Simulation summary

- FeMnO6Sc2 in P31m, #157: r²SCAN volume 11.0 Å³/atom
- BaLaO5Sb in P21/c, #14: r²SCAN formation energy -2.71 eV/atom
- ZnSnSb2 in P3m1: r2SCAN+rVV10 formation energy -0.04 eV/atom
- Mn6Nb2V in P1, #1: r²SCAN density 7.29 g/cm³, energy above competing phases 100 meV/atom, cohesive energy 4.08 eV/atom, states at Fermi level 0.78 per eV per atom
- F4N2NiO2 in C2/m, #12, start: HSE06: G0W0 from HSE06 band gap by G0W0 from HSE06 3.75 eV, least direct gap within one spin by G0W0 from HSE06 3.81 eV, splitting of the valence edge between the spins by G0W0 from HSE06 0.69 eV
- CeClI in P63mc, #186: r2SCAN+U formation energy -2.02 eV/atom
- Rh6SbTa in P4/mmm, #123: r²SCAN formation energy -0.48 eV/atom
- ZnWN2 in P63/mmc: r²SCAN density 11.59 g/cm³, cohesive energy 5.16 eV/atom
- GeMn2Se5 in R-3m, #166: r2SCAN+rVV10 (remark: the magnetic order is undecided) largest atomic moment 3.77 μB, magnetisation 0.43 T, size of the spin polarisation at Fermi level 66 %, lead of parallel spins over the best other order 1 meV per magnetic atom
- ZnCoO2 in I-42d: r2SCAN+U density 5.45 g/cm³, energy above competing phases 12 meV/atom
- MgScSbO5 in Cc: r2SCAN+rVV10 volume 11.5 Å³/atom
- SnSrZn in P63/mmc, #194: HSE06 with spin-orbit coupling band gap by HSE06 with spin-orbit coupling 0.00 eV, inversion energy by HSE06 (negative if inverted) 0.32 eV
- Co2Ni4Si3 in Pnma, #62: r2SCAN, quasi-harmonic to first order thermal expansion along c at 300 K by r2SCAN 9.8 10⁻⁶/K
- BaNi2O6Ti in C2/m, #12: r2SCAN+U formation energy -2.16 eV/atom
- Co2TiIn in P4/mmm: r²SCAN formation energy -0.23 eV/atom
- CaFeNiO6Sm in Pc, #7: r2SCAN+U bulk modulus 169 GPa